{"formula": "Ge2Ti2Te5", "sg": "#164", "case": "substitutional Al impurity at the Ge site (Al(Ge)), 12.5% Al doping", "xc": "rev-vdW-DF2", "unit-cell parameter a [angstrom]": 3.830, "c lattice constant [angstrom]": 18.31, "average distance from the dopant site to its 6 nearest neighbors [angstrom]": 3.023, "lattice volume change on a per-atom basis [%]": -0.157}
{"formula": "V6GaGe", "sg": "#200", "case": "neutral Ge vacancy (Vac(Ge)), 32-atom supercell, elemental reference states", "xc": "MACE-MPA-0 (machine-learned potential)", "formation enthalpy [eV]": 4.07}